Ba3Sr3As2PBr3 in Cm (+3.6% biaxial strain in the (010) plane) was studied in GGA-PBEsol, where its lowest zone-center optical phonon frequency (negative if imaginary) equals 41.36 cm^-1.
Nb5Mo3 in P4/mmm (-2% biaxial strain in the (100) plane) was studied in r²SCAN, where its lowest zone-center optical phonon frequency (negative if imaginary) equals 50.76 cm^-1.
Within r²SCAN, TiCu$_4$Te$_4$ in I$\bar{4}$2m, No. 121 is found to have a lowest zone-center optical phonon frequency (negative if imaginary) of 63.62 cm^-1.
MgInAlSe4 in I-4 (+1.5% biaxial strain in the (110) plane) was studied in GGA-PBEsol, where its lowest zone-center optical phonon frequency (negative if imaginary) equals 65.61 cm^-1, its average ε$_∞$ equals 6.170 and its orientationally averaged refractive index in the long-wavelength limit equals 2.484.
Within GGA-PBEsol, TiNi5 in Cmmm is found to have a lowest zone-center optical phonon frequency (negative if imaginary) of 186.7 cm^-1.
ScBaGeF in P4/nmm, No. 129 (biaxially strained by +2% in the (110) plane) was studied in r2SCAN+D3(BJ), where its lowest zone-center optical phonon frequency (negative if imaginary) equals 46.97 cm^-1.
Within LDA, zinc-blende AlP in F-43m (+1.2% uniaxial strain along [111]) is found to have a lowest zone-center optical phonon frequency (negative if imaginary) of 434.3 cm^-1, an average ε$_∞$ of 8.342, an orientationally averaged refractive index in the long-wavelength limit of 2.888 and a linear birefringence (e-ray index minus o-ray index) of 0.016. In experiments on unstrained AlP (zinc-blende, F-43m), the electronic permittivity is 7.5. In experiments on unstrained AlP (zincblende, F-43m), the refractive index is 3 (298 K).
Within PET-OMAD-S (machine-learned potential), LiZnAs (lithium zinc arsenide) in P6$_3$mc, No. 186 is found to have a lowest zone-center optical phonon frequency (negative if imaginary) of 86.57 cm^-1.
Within PET-OMat-S+D3(BJ) (machine-learned potential), Al3PAs2 in I-4m2 (-0.8% biaxial strain in the (110) plane) is found to have a lowest zone-center optical phonon frequency (negative if imaginary) of 83.82 cm^-1, a mean phonon thermal conductivity κ$_{ph}$ at a temperature of 300 K of 46.01 W/mK, an in-plane (⊥ c) lattice thermal conductivity at 300 K of 50.70 W/mK and an isotropic average of the lattice thermal conductivity tensor at 300 K in the absence of isotopic disorder of 46.01 W/mK.
Within HISS, In$_2$Cu in Fm$\bar{3}$m, No. 225 is found to have a lowest zone-center optical phonon frequency (negative if imaginary) of 118.7 cm^-1.
Within GGA-PBEsol, Zn$_4$CdSeTe$_4$ in R3m, No. 160 is found to have a lowest zone-center optical phonon frequency (negative if imaginary) of 25.65 cm^-1.
Ti3Mo2 in R-3m (-1% biaxial strain in the (0001) plane) was studied in GGA-PBEsol, where its lowest zone-center optical phonon frequency (negative if imaginary) equals 151.4 cm^-1.